DFT results

We ran DFT-r2SCAN on the (100) surface of Nd6Fe2Ga [Immm] and found that its specific surface energy is 0.9 J/m².

When the (331) surface of Ti2VMn [Fm-3m] is calculated with DFT-r2SCAN, the specific surface energy is 2.0 J/m².

When a (112) slab of Al2MgSe4 [P-42m] is calculated with r²SCAN+rVV10 (remark: perhaps lowered by a distortion), the specific surface energy is 0.6 J/m².

When a (30-2) slab of BrI2OTa [Cm] is calculated with r²SCAN+rVV10, the specific surface energy is 0.1 J/m².